## cubic CsAsF6 (caesium hexafluoroarsenate) (F-43m, #216), element: F
r2SCAN results
main component Vzz of the fluorine EFG tensor: 19.05 10²¹ V/m²
field-gradient asymmetry (Vxx − Vyy)/Vzz at the F nucleus: 0.09